Calculated properties

InGaZnO4 (amorphous, low density, 4.75 g/cm³), Zn atom (bonded to 4 O; 3.64 Å from the defect) at interstitial H (charge -1; as H on metal; nearest metals Ga at 1.7 Å, Zn at 1.7 Å, Zn at 3.4 Å, In at 3.6 Å and Zn at 3.6 Å)
functional: r²SCAN
remark: not checked against measurements; a learned potential made the glass; usually not the lowest form at this charge; without the cell's charged background, about 0.2 eV higher per unit of positive charge; with the core hole its sign may differ
initial-state ΔBE(Zn 1s) vs. the Zn mean in the defect-free film: -0.24 eV
Zn 1s binding energy shift without final-state effects, relative to the same atom in the absence of the defect: -0.35 eV